Calculated properties

Formula  Case  Theory  Remark  Activation energy for long-range migration out of the deepest trap site, charge +2 [eV]
oxygen vacancy in amorphous InGaZnO<sub>4</sub>  168-atom sample no. 8  DD-PBE0  a learned potential made the glass; not checked against measurements; corrected for the glass's own relaxation; a lower path may be missing  1.58